Calculated properties

[r2SCAN on HSE06 geometries] wurtzite GaN, vacancy–Mn defect pair (V_Ga–Mn_Ga), charge 0, spin 5/2, about Cs symmetry, nucleus: Ga with 4 N at 1.95 Å, 3.19 Å from the atom with the most spin, mean of 2 alike (remark: may be spin-contaminated; the isotropic part lacks core polarization; in a test radical the isotropic part was over 25% off the all-electron value): isotropic ⁶⁹Ga hyperfine coupling a = 9.18 MHz, axial ⁶⁹Ga hyperfine coupling b (A∥ = a + 2b) = 0.60 MHz